Simulation summary

The reaction Mo(PhEt)2 → C16H19Mo* + H* (by C-H scission; Mo(PhEt)2 = bis(ethylbenzene)molybdenum) at a full inhibitor layer of pyridine (bound by pyridine → C5H4N* + ½ H2; 4.7 per nm²), less one molecule per cell, on pristine W(110) (1.48 nm² periodic slab model) was studied in r2SCAN+rVV10 (remark: a spectator ligand has slipped on or left its metal; other bonds change too; the inhibitors move aside, over an unknown barrier), where its Bader atomic charge of the W atom taking part in the reaction, at the transition state equals 0.26 e, its Bader atomic charge of the C atom taking part in the reaction, at the transition state equals -0.40 e and its Bader atomic charge of the H atom taking part in the reaction, at the transition state equals -0.17 e.

The reaction O-WF5* + GeH4 → O-WHF4* + GeH3F (ligand swap with a co-reactant; following O-H* + WF6 → O-WF5* + HF; the grafted W is bonded to one O of the surface) on OH-terminated α-cristobalite SiO2(101), 4.9 single SiOH/nm² (1.63 nm² simulation cell) was studied in r2SCAN+rVV10, where its Bader atomic charge Q(W) of the reacting atom in the transition-state structure equals 3.27 e, its Bader atomic charge Q(F) of the reacting atom in the transition-state structure equals -0.70 e, its Bader atomic charge Q(Ge) of the reacting atom in the transition-state structure equals 1.57 e and its Bader atomic charge Q(H) of the reacting atom in the transition-state structure equals -0.36 e.

The etch step CH3F(g) → CH3 (on 1 O) + F (on 1 W) (CH3F breaking its C-F bond) on bare monoclinic WO3(001) (1.08 nm² cell) was studied in r2SCAN+rVV10, where its qTS(W) of the reacting atom (Bader) equals 3.21 e, its qTS(O) of the reacting atom (Bader) equals -1.09 e, its qTS(C) of the reacting atom (Bader) equals 0.22 e and its qTS(F) of the reacting atom (Bader) equals -0.67 e.